| formula | case | functional | remark | result |
|---|---|---|---|---|
| N on O's site in a stack of amorphous HfO2 between W(110) electrodes with 6.2 more O per nm² | 9.4 Å from the electrode's outer plane at interface 1, in the amorphous HfO2, at a site bonded to 4 Hf, 8.8×10¹³ per cm² | r²SCAN | one site in one model; includes a wider rearrangement of the stack; not checked against measurements | formation energy at the electrode's Fermi level (against N2 molecules and O2 molecules) 2.69 eV |
| an O vacancy in a stack of monoclinic ZrO2(010) between TiN(001) electrodes with 5.5 more O per nm² | 4.4 Å from the electrode's outer plane at interface 1, in the monoclinic ZrO2, at a site bonded to 4 Zr, 9.2×10¹³ per cm² | r²SCAN | one site in one model; only metastable here; not checked against measurements | formation energy at the electrode's Fermi level (against O2 molecules) 6.17 eV; scavenging energy to move this site's O into the electrode (negative if favourable) (on an inner site of the electrode's N, which is pushed towards the interface or into it) 5.31 eV; scavenging energy to move this site's O into the electrode (negative if favourable) (in a vacancy of N that the electrode already has) 1.32 eV; energy to move this site's O to the nearer interface (negative if favourable) 4.24 eV |